DFT results

Formula	Space group	Method	Average volume per atom [A^3/atom]
Nb2Zr2C3As	R-3m, No. 166	r2SCAN	14